First-principles data

BaCaP2Te3Se3 in P1
functional: GLLB-SC
directionally averaged hole effective mass (harmonic mean): 0.615 m0

C4H10N12O8 in C2/c
functional: r2SCAN+D3(BJ)
remark: doubtful: the k-points may have missed a band edge, or a crossing of bands
directionally averaged hole effective mass (harmonic mean): 2.429 m0

Sn5PbTe6 in C2/m
functional: r²SCAN
remark: doubtful: the gap is so narrow that the bands may be inverted
directionally averaged hole effective mass (harmonic mean): 0.038 m0

CaAlF5 in Immm
functional: r²SCAN
remark: doubtful
directionally averaged hole effective mass (harmonic mean): 7.302 m0

A-type yttrium sesquioxide, -3.6% uniaxial strain along [1-100], other dimensions held
functional: PBEsol
directionally averaged hole effective mass (harmonic mean): 0.850 m0
strain energy E_s: 15.29 meV atom⁻¹
uniaxial tensile stress (negative in compression): -10.21 GPa

α-Al4SiC4, at 3 GPa
functional: PBEsol
directionally averaged hole effective mass (harmonic mean): 1.087 m0

TiSnPtS6 in Cm
functional: r2SCAN+rVV10
remark: doubtful
directionally averaged hole effective mass (harmonic mean): 0.547 m0

ScY3Ca2O8 in Cm
functional: PBEsol
remark: doubtful
directionally averaged hole effective mass (harmonic mean): 1.330 m0

Na5AuCl4 in C2/m
functional: PBEsol
remark: doubtful
directionally averaged hole effective mass (harmonic mean): 0.942 m0

ScSb3Se4Te2 in Cm, -1% uniaxial strain along [010]
functional: LDA
directionally averaged hole effective mass (harmonic mean): 0.595 m0

C3H7PO2 in P-1, at 3 GPa
functional: rVV10
directionally averaged hole effective mass (harmonic mean): 1.780 m0

C4H9N7 in P21/m
functional: HSEsol
remark: doubtful
directionally averaged hole effective mass (harmonic mean): 5.900 m0

InAlPd2Ta2 in P-4m2
functional: r²SCAN
remark: doubtful
directionally averaged hole effective mass (harmonic mean): 0.155 m0

CdZnSnO4 in Pmma, -3% uniaxial strain along [001], other dimensions held
functional: PBEsol
remark: doubtful
directionally averaged hole effective mass (harmonic mean): 2.715 m0

tungsten sulfide tetrabromide in P-1, at 0.5 GPa
functional: LDA
remark: doubtful
directionally averaged hole effective mass (harmonic mean): 2.464 m0

cubic perovskite sodium metaniobate, at 2 GPa
functional: r2SCAN+D3(BJ)
remark: doubtful
directionally averaged hole effective mass (harmonic mean): 1.568 m0

Ti2HfSiC4 in P3m1
functional: LDA
directionally averaged hole effective mass (harmonic mean): 1.400 m0

Mo2TiHfO10 in P-1
functional: r2SCAN+rVV10
remark: doubtful
directionally averaged hole effective mass (harmonic mean): 0.657 m0

In4Te2SeS in R3m
functional: r2SCAN+D4
directionally averaged hole effective mass (harmonic mean): 0.199 m0

C4Cl3CoO4Ge in R3, at 1 GPa
functional: optB88-vdW
remark: doubtful
directionally averaged hole effective mass (harmonic mean): 6.091 m0

half-Heusler CoVGe
functional: WC
remark: doubtful
directionally averaged hole effective mass (harmonic mean): 1.418 m0

chalcopyrite copper aluminium disulphide in I-42d, +6.75% shear strain between [100] and [001]
functional: r²SCAN
directionally averaged hole effective mass (harmonic mean): 0.898 m0
strain energy E_s: 13.82 meV atom⁻¹
shearing stress (τ): 3.586 GPa
measured: unstrained CuAlS2 (I-42d): hole mass = 1.1 m_e (single crystal, heavy holes, topmost valence band V1, from exciton translation mass 1.0-1.3, exciton reflectivity analysis)

Mg3STe2 in Imm2
functional: r²SCAN
directionally averaged hole effective mass (harmonic mean): 0.702 m0

SrGaTaO5 in C2/c, -0.75% uniaxial strain along [010]
functional: r²SCAN
directionally averaged hole effective mass (harmonic mean): 2.610 m0
strain energy E_s: 0.548 meV atom⁻¹
uniaxial tensile stress (negative in compression): -1.562 GPa

Cd6BeS7 in R3
functional: PBEsol
directionally averaged hole effective mass (harmonic mean): 0.338 m0
VRH shear modulus G: 21.48 GPa
Young's modulus (Voigt–Reuss–Hill average): 58.12 GPa
elastic constant C11: 99.73 GPa
elastic constant C12: 50.73 GPa

In5Br4I in C2/m
functional: OFR2
remark: doubtful
directionally averaged hole effective mass (harmonic mean): 0.315 m0

SnPb5S3Te3 in P3m1, -2.4% uniaxial strain along [0001]
functional: PBEsol
remark: doubtful: the gap is so narrow that the bands may be inverted
directionally averaged hole effective mass (harmonic mean): 0.097 m0

SnIn2F4 in I4/mmm
functional: r2SCAN+rVV10
directionally averaged hole effective mass (harmonic mean): 1.039 m0
median of the optical transition energies: 3.514 eV

Li4HfS4 in I-42m
functional: LDA
directionally averaged hole effective mass (harmonic mean): 1.371 m0

KNaSrCaI6 in R3
functional: PBEsol+D3(BJ)
directionally averaged hole effective mass (harmonic mean): 0.901 m0

hydrogen chloride in Pnma, at 3 GPa
functional: TASK
directionally averaged hole effective mass (harmonic mean): 1.437 m0

W2S3Se in Cm, +1.2% biaxial strain in the (100) plane
functional: r2SCAN+D3(BJ)
directionally averaged hole effective mass (harmonic mean): 0.644 m0
strain energy E_s: 4.612 meV atom⁻¹
average of the two in-plane principal stresses (tension taken as positive): 3.337 GPa